DFT results

ωB97M-V//ωB97X-D3(BJ) gives the gas-phase ion-pair formation e⁻ + LaCl2(NiPr2) → LaCl2⁻ + NiPr2⁺ (rearranged) + e⁻ (remark: not checked against measurements) a thermodynamic threshold energy at 0 K of 7.19 eV.
HSE06 (relaxed in HSE06) gives one Cl atom replacing one O atom in a-InGaZnO$_4$ (on the oxygen site formerly bound to gallium at 1.90 Å, zinc at 2.13 Å and indium at 2.18 and 2.25 Å) (remark: a learned potential made the glass; not checked against measurements; one site in one model; includes a lasting rearrangement of the glass) a Fermi level, counted upwards from the conduction band minimum, at which the ion takes two electrons and parts into a neutral O vacancy and a distant ion (charge +1) of 0.64 eV.
ωB97M-V//ωB97X-D3(BJ) predicts that the gas-phase dissociation Y(NH2)(NEtMe)2⁻ → Y(NEtMe)2 + NH2⁻ (remark: not checked against measurements) has a D(0 K) of 3.82 eV.
r²SCAN predicts that NiSi (space group No. 62) (isostructural with MnP, axes chosen so that b < a < c, one-dimensional strain normal to (001), lateral dimensions held constant) (remark: past the first instability in r2SCAN) has a minimum eigenvalue of the acoustic tensor at 12% tensile strain of -7.0 GPa and a minimum eigenvalue of the acoustic tensor at 18% tensile strain of -54.5 GPa.